Computed values

## CdS (space group P63mc), Br on S's site at the I2 stacking fault on (0001), charge +1
r2SCAN meta-GGA results
net atomic charge of Br from Bader analysis, site nearest the fault plane: -0.59 e
dNN(Br), site closest to fault plane: 2.858 Å
Bader charge on Br in the bulk-like region far from the fault: -0.59 e
Br nearest-neighbour distance far from the fault plane: 2.856 Å

## amorphous indium gallium zinc oxide with an atomic ratio of In:Ga:Zn = 1:2:1, O atom (bonded to 2 In, 1 Ga and 1 Zn; 3.86 Å from the defect) at an O vacancy (charge +2; the missing O was bonded to 1 In and 2 Ga; nearest metals Ga at 2.0 Å, In at 2.4 Å, Ga at 2.6 Å, Zn at 2.6 Å and In at 3.2 Å)
r2SCAN meta-GGA results
remark: such values missed their lab check; a learned potential made the glass; includes a lasting rearrangement of the glass
¹⁷O C_Q: -1.65 MHz
η (EFG): 0.82